Computed values

Crystal & System & Theory & Remark & Result \\
\hline
(0001) surface of β-Si$_{3}$N$_{4}$ bearing 6.0 NH$_{2}$ and 6.0 NH per square nanometer & band of the rock of CH3 bonded to Si (the highest in wavenumber of 4 such; 2 modes per cell) at the reacting site after the step N-H* + SiMe3(NMe2) → N-SiMe2(NMe2)* + CH4, 1.5 nm² surface cell & rev-vdW-DF2 & not checked against measurements; the product may have lower forms & infrared intensity (per cell, field normal to the surface) 23 km/mol \\
low-cristobalite SiO$_{2}$(101) (single-silanol coverage: 4.9 nm⁻²) & band of the antisymmetric Si-O stretch of O bonded to two Si (mixed with the rock of CH3 bonded to N; one mode per cell) at the reacting site after the step O-H* + SiMe2(NMe2)2 → O-SiMe(NMe2)2* + CH4, 1.6 nm² surface cell & rev-vdW-DF2 & not checked against measurements; the product may have lower forms & infrared intensity (per cell, field normal to the surface) 92 km/mol \\
hydroxylated monoclinic HfO$_{2}$($\bar{1}$11) with terminal and bridging OH densities of 2.3 and 2.3 nm⁻² respectively & band of the O-H stretch of OH bonded to Hf (one mode per cell) at the reacting site after the step (O)2HfCl2* + H2O → (O)2HfCl(OH)* + HCl (earlier: HfCl4 binds at O-H and loses Cl as HCl, then the grafted group loses Cl as HCl to another O-H), 1.3 nm² surface cell & PBEsol & not checked against measurements; the product may have lower forms; rough, from few k-points & infrared intensity (per cell, summed over both in-plane directions) 10 km/mol \\
silicon (100)-(2×1) surface with one OH group and one hydrogen atom per dimer and the groups lined up on one side of the row & band of the Si-O stretch of O bonded to Mo and Si (mixed with the Mo-O stretch of O bonded to Mo and Si; bend of OH bonded to Si; one mode per cell) at the reacting site after the step O-H* + MoO2Cl2 → O-MoO2Cl* + HCl, 1.2 nm² surface cell & PBEsol & not checked against measurements; the product may have lower forms & infrared intensity (per cell, field normal to the surface) 0.0 km/mol \\
Ge(100)-(2×1), with one OH and one H on each dimer, and every OH on the same side of the row & band of the symmetric C-H stretch of CH3 bonded to Si (3 modes per cell) at the reacting site after the step O-H* + SiMe3(NMe2) → O-SiMe3* + HNMe2, 1.3 nm² cell & PBEsol & not checked against measurements; the product may have lower forms; rough, from few k-points & infrared intensity (per cell, summed over both in-plane directions) 13 km/mol \\
clean GaN(0001)-2×2 with Ga adatoms & band of the O-H stretch of OH bonded to Ga (one mode per cell) at the reacting site after the step H2O(g) → OH* + H* (at an adatom and the nearest rest atom (bare Ga and bare Ga)), 1.0 nm² surface cell & PBEsol & not checked against measurements; the product may have lower forms & infrared intensity (per cell, field normal to the surface) 0.1 km/mol \\
α-Al$_{2}$O$_{3}$(0001) (hydroxylated, bridging OH: 15.3 nm⁻²) & band of the antisymmetric Mo-F stretch of F bonded to Mo (mixed with the bend of OH bonded to two Al; 2 modes per cell) at the reacting site before the step O-H* + O-MoF5* → (O)2MoF4* + HF (earlier: MoF6 binds at O-H and loses F as HF), 1.4 nm² surface cell & r2SCAN+rVV10 & not checked against measurements; less sure, as it couples to atoms that were held & infrared intensity (per cell, field normal to the surface) 49 km/mol \\
AlN(10$\bar{1}$0) slab with a single H adsorbed on every top-layer N and a single NH$_{2}$ on every top-layer Al & band of the Al-N stretch of NH bonded to Al and Hf (mixed with the motion of the slab's own bonds; one mode per cell) at the reacting site after the step N-H* + Hf(NMe2)4 → N-Hf(NMe2)3* + HNMe2, 0.9 nm² surface cell & rev-vdW-DF2 & not checked against measurements; the product may have lower forms & infrared intensity (per cell, field normal to the surface) 51 km/mol \\